DFT results

r2SCAN run on sigma-9 (114)[1-10] symmetric tilt grain boundary in bcc Mo containing Mg, substituting for Mo 2.9 Å from the boundary plane, one solute atom per 0.84 nm² (remark: this method missed its lab check) finished: segregation energy from a substitutional site in bulk Mo (negative if bound) = 0.00 eV